We ran MACE-MPA-0+D3(BJ) (machine-learned potential) on trigonal Al2Mg2Se3Te2 (#164) and found that its bulk modulus is 37 GPa.